Calculated properties

formula; symmetry; method; film's extinction coefficient k at 532 nm; film's refractive index n at 532 nm
La3Ti2Ge4N11; No. 100; r²SCAN with the gap of HSE06, with independent particles; 0.00; 2.50
ordered Hf0.5Ti0.5NbO3N; No. 2; r²SCAN with the gap of HSE06, with independent particles; 0.00; 2.74
ordered Hf1.5Ti0.5ON2; No. 73; r²SCAN with the gap of HSE06, with independent particles; 0.00; 2.90